Simulation summary

compound & case & theory & remark & core-level Mo 3d5/2 binding energy (from the vacuum level of the adsorbate-free surface, calibrated to one measured line) [eV] \\
\hline
(SH + H)/Ge(100)-(2×1) (one pair per dimer, all SH on one side of the row) & Mo atom (in ClMoO2; bonded to 2 O and Cl, and to S of the surface) of the adsorbed product of the step S-H* + MoO2Cl2 → S-MoO2Cl* + HCl, adsorbed at an areal density of 0.78/nm² & r2SCAN ΔSCF on r2SCAN+rVV10 geometries & its lab check passed, but had no case like this; its calibration, in a metal, may not carry over; the product may have lower forms; less sure, as electrons probably drifted into a level that the hole pulls down; functionals disagree widely; less sure for a transition metal in a compound & 236.01 \\